First-principles data

formula  space group  theory  enthalpy of formation [eV per atom]
SrMnO₆S  No. 4  r2SCAN+U  -2.23
Al₃CO₂  No. 143  r2SCAN+rVV10  -1.83
WCu₄O₅  No. 102  r²SCAN  -1.19
AlGaCdS₄  No. 82  HSE06  -0.97
Sr₅As₂O₂  No. 46  r²SCAN  -2.06
Be₆Sr₂BaAs₆  No. 162  r²SCAN  -0.69
Co₂MnW  No. 156  r²SCAN  0.09
Y₂CeH₆  No. 139  r²SCAN  -0.75
Al₅Mo₃Ti₂  No. 8  r²SCAN  -0.34
ZrBa₄N₄  No. 2  r²SCAN  -1.01
Y2BeSi3  P6/mmm  r²SCAN  -0.71
vanadium(III) oxyfluoride  No. 1  r2SCAN+U  -2.79
TiMg₃ScSb₄  No. 160  r2SCAN+rVV10  -0.52
PbPdNd₂  No. 62  r²SCAN  -0.78
Mn₂Ba₂O₅  No. 5  HSE06  -2.33
SnIrNi  No. 194  r²SCAN  -0.08
TiGaAuS₄  No. 12  r2SCAN+rVV10  -0.84
SnInV₄Nb₂  No. 123  r²SCAN  -0.14
ZrSeF2  P4/nmm  r2SCAN+rVV10  -3.06
Nb₂Na₃Se₆  No. 162  r2SCAN+rVV10  -1.03
(CH₄ON₂)₂(As₄O₆)  No. 115  HSE06+D3  -0.73
BaGeO2  Cmcm  r²SCAN  -2.28
BiY₂O₅  No. 1  r2SCAN+rVV10  -2.91
PdFeAs  No. 119  r²SCAN  -0.11